{"formula": "Y3ScO6", "sg": "R-3, #148", "case": "point defect Bi_Y, 1 in 12", "xc": "DFT-PBEsol", "computed widest gap near the Fermi level [eV]": 3.842, "computed gap between filled and empty levels [eV]": 3.842}
{"formula": "Sc2S2BrI", "case": "sheet", "xc": "DFT-HSE06", "computed widest gap near the Fermi level [eV]": 2.875, "computed gap between filled and empty levels [eV]": 2.875}
{"formula": "Li2PtF6 (lithium hexafluoroplatinate(IV))", "sg": "P42/mnm, #136", "xc": "DFT-r2SCAN", "computed widest gap near the Fermi level [eV]": 3.094, "computed gap between filled and empty levels [eV]": 3.094}
{"formula": "Pb2CdSe3", "sg": "P-3m1, #164", "xc": "DFT-HSE06", "computed widest gap near the Fermi level [eV]": 0.951, "computed gap between filled and empty levels [eV]": 0.951}